First-principles data

We ran WC on TaNbN2 (Imm2) and found that its hole conductivity effective mass (directional harmonic mean) is 0.163 mₑ. When CaF₄Sr (P4/mmm, No. 123) (under biaxial strain of -3% in the (001) plane) is calculated with PBEsol, the hole conductivity effective mass (directional harmonic mean) is 2.136 mₑ, the strain-induced change in total energy is 13.54 meV/atom and the direction-averaged in-plane stress σip (positive for tension) is -5.108 GPa. When germanium (Ge) (P4₃2₁2, No. 96) is calculated with r2SCAN+rVV10, the hole conductivity effective mass (directional harmonic mean) is 0.302 mₑ. When Ge (Fd-3m) is measured, the hole mass is 0.36 m_e (300 K, density-of-states). We ran PBEsol on M'-LuTaO4 (P2/c) (+1.5% biaxial strain in the (010) plane) and found that its hole conductivity effective mass (directional harmonic mean) is 1.613 mₑ, its median energy of optical transitions is 8.377 eV, its strain-induced change in total energy is 5.361 meV/atom and its direction-averaged in-plane stress σip (positive for tension) is 4.918 GPa. When Ba2MnB2O6 (C2/m) (spins ferromagnetic) is calculated with r2SCAN+SOC (remark: doubtful), the hole conductivity effective mass (directional harmonic mean) is 1.899 mₑ. When CdMg₄S₆Zn (C2, No. 5) is calculated with r2SCAN, the hole conductivity effective mass (directional harmonic mean) is 0.513 mₑ and the median energy of optical transitions is 6.647 eV. We ran LDA on Ge2ZnO3 (P21/m) and found that its hole conductivity effective mass (directional harmonic mean) is 1.058 mₑ. We ran r2SCAN on 6H-Ba₃O₉SrTa₂ (under biaxial strain of +2.4% in the (0001) plane) (remark: doubtful) and found that its hole conductivity effective mass (directional harmonic mean) is 4.892 mₑ. We ran LDA on C₃₁H₁₉N₃ (Cc, No. 9) (at 1.5 GPa) and found that its hole conductivity effective mass (directional harmonic mean) is 2.695 mₑ. When C₄H₈N₂S₂ (C2/c, No. 15) (at 4 GPa) is calculated with rVV10, the hole conductivity effective mass (directional harmonic mean) is 2.073 mₑ. When BiI₆KMg (P312, No. 149) (under biaxial strain of +1.5% in the (0001) plane) is calculated with PBEsol (remark: doubtful), the hole conductivity effective mass (directional harmonic mean) is 2.178 mₑ. We ran PBEsol on Ca₄SeSr₂Te₅ (C2/m, No. 12) (uniaxially strained by -1% along [010]) and found that its hole conductivity effective mass (directional harmonic mean) is 0.323 mₑ, its strain-induced change in total energy is 0.567 meV/atom and its uniaxial tensile stress (negative in compression) is -0.546 GPa. We ran SG4 on ZnAl4As4S (R3m) and found that its hole conductivity effective mass (directional harmonic mean) is 0.290 mₑ. We ran PBEsol on As₃Be₄Cs (P4/mmm, No. 123) (under uniaxial strain of +3% in the [001] direction, other dimensions fixed) and found that its hole conductivity effective mass (directional harmonic mean) is 0.250 mₑ, its strain-induced change in total energy is 3.680 meV/atom and its uniaxial tensile stress (negative in compression) is 2.124 GPa. We ran PBEsol on Cd2Zn4S2TeSe3 (Cm) and found that its hole conductivity effective mass (directional harmonic mean) is 0.231 mₑ. We ran r2SCAN+rVV10 on Tl2SnF2Cl4 (C2/m) (+1% biaxial strain in the (001) plane) and found that its hole conductivity effective mass (directional harmonic mean) is 0.751 mₑ, its strain-induced change in total energy is 0.116 meV/atom and its direction-averaged in-plane stress σip (positive for tension) is 0.194 GPa. We ran PBEsol on quartz-type germanium oxide (uniaxially strained by +1.5% along [1-100]) (remark: doubtful: two programs disagree under PBEsol) and found that its hole conductivity effective mass (directional harmonic mean) is 5.895 mₑ. When SrMoO4 (I4/mcm) is calculated with PBEsol (remark: doubtful), the hole conductivity effective mass (directional harmonic mean) is 1.671 mₑ. We ran PBEsol+D3(BJ) on CH₃Cl₃Sn (Pnma, No. 62) ([001], [010] shear strain component = +1.2%) (remark: doubtful) and found that its hole conductivity effective mass (directional harmonic mean) is 1.740 mₑ. We ran mBJ on AgAl₂IS₃ (Cm, No. 8) (remark: doubtful) and found that its hole conductivity effective mass (directional harmonic mean) is 1.240 mₑ. We ran PBEsol on BaCdNaSb (F-43m, No. 216) (remark: doubtful) and found that its hole conductivity effective mass (directional harmonic mean) is 0.696 mₑ. When YbAsO4 (I41/amd) (-1.5% uniaxial strain along [001]) is calculated with r2SCAN (remark: 4f levels left out), the hole conductivity effective mass (directional harmonic mean) is 2.709 mₑ, the strain-induced change in total energy is 2.808 meV/atom and the uniaxial tensile stress (negative in compression) is -4.585 GPa. We ran r2SCAN on B₃O₁₅P₃PbSr₂ (C2, No. 5) (uniaxially strained by +3% along [100]) (remark: doubtful) and found that its hole conductivity effective mass (directional harmonic mean) is 1.644 mₑ. We ran PBEsol on copper(I) dicyanamide (CuC₂N₃) (Pnma, No. 62) (under biaxial strain of +1% in the (001) plane) (remark: doubtful) and found that its hole conductivity effective mass (directional harmonic mean) is 1.092 mₑ.